Simulation summary

the aqueous cleavage of the Zn-O bond of Zn(OH)(H2O)2-OZn(OH)(H2O)2 (a cluster model of an oxide of In, Ga, Zn or Sn, such as IGZO or ITO) by Cl⁻, 3 further explicit waters, etchant at 1 mol/L, a path on which the metal first binds the new group by ωB97M-V/SMD//B3LYP-D4 (remark: this method missed its lab check; includes the metal's uptake of water; the metal may hold too few waters; forms with a further bridge, which can be much lower, were left out) -> electronic energy of the intermediate relative to the separated reactants (with the bond whole and a new group other than water on the metal) -109.0 kJ/mol
Ga(OH)₂(H₂O)–PH₂ + H2O (aqueous Ga–P cleavage, GaP cluster model), 2 extra explicit H2O, pure water, hydrolysis reaction by ωB97M-V/SMD//B3LYP-D4 (remark: this method missed its lab check; includes the metal's uptake of water; the metal may hold too few waters) -> electronic energy of the intermediate relative to the separated reactants (with the bond whole and no new group other than water on the metal) -39.7 kJ/mol